DFT results

Calculations on a P–Cl defect pair (P$_{\mathrm{C}}$–Cl$_{\mathrm{C}}$) in 4H-SiC [P6$_{3}$mc, no. 186] (4H polytype, charge -1, spin 1/2, on the hexagonal site of C and the quasi-cubic site of C, about C1 symmetry, nucleus: P with 4 Si at 2.10 to 2.15 Å, part of the defect, 4.85 Å from the atom with the most spin) with HSE06 (remark: probably depends on the cell's size) yield a ∫(ρ↑ − ρ↓) dV over the atom's Voronoi cell of 0.000 electrons.
With DD-PBE0 on HSE06 geometries, we obtain for a Si–Sc defect pair (Si$_{\mathrm{Hf}}$–Sc$_{\mathrm{Hf}}$) in ferroelectric orthorhombic HfO$_{2}$ (charge 0, spin 1/2, about C1 symmetry, nucleus: Hf with 7 O at 2.01 to 2.65 Å, 2.65 Å from the atom with the most spin, mean of 2 alike) (remark: a lower, rearranged state exists; the electron may be partly the host's own) a ∫(ρ↑ − ρ↓) dV over the atom's Voronoi cell of -0.002 electrons.